First-principles data

| formula | system | functional | remark | result |
|---|---|---|---|---|
| SiCl4 on GaN(0001), top Ga atoms three-quarters NH2-terminated and one-quarter NH3-terminated | adsorbed as the whole molecule, 0.95 per square nanometre | r2SCAN+rVV10 | not checked against measurements; the slab has an unscreened polarization field; at best metastable, as a reacted form is lower in r2SCAN+rVV10 | adsorption energy (negative if bound) -0.41 eV |
| pristine (100) surface of TiN | reaction [C4H7O]* + Ru(PhEt)(Et-chd) → [C4H7O]Ru(PhEt)* + Et-chd (Ru(PhEt)(Et-chd) = (1-ethyl-1,4-cyclohexadiene)(ethylbenzene)ruthenium) at a full inhibitor layer of butanal (bound by butanal → C4H7O* + ½ H2; 5.6 per nm²), less one molecule per cell,, 1.78 nm² periodic slab model | rev-vdW-DF2//r2SCAN+rVV10 | not checked against measurements; the separated products may be too high | reaction energy (from the separated reactants to the separated products) 2.17 eV |
| beta-Si3N4 | point defect Si_i, charge -1, spin 1/2, about Cs symmetry, nucleus: N with 3 Si at 1.70 to 1.83 Å, 2.85 Å from the atom with the most spin, mean of 2 alike | r2SCAN on HSE06 geometries | - | quadrupole coupling eQVzz/h of ¹⁴N -2.13 MHz; net spin on the atom (in its Voronoi cell) 0.049 electrons |
| the gas-phase insertion Al(CH3)2Cl + SiCl2 → Al(SiCl2CH3)(CH3)Cl | - | ωB97X-D3(BJ) | - | Al-C distance (broken bond, in the product) 3.71 Å; Al-C Mayer bond order (broken bond, in the product) 0.00; Al-Si distance (new bond in the product) 2.42 Å; Al-Si Mayer bond order (new bond in the product) 0.84; Si-C distance (new bond in the product) 1.85 Å; Si-C Mayer bond order (new bond in the product) 1.16 |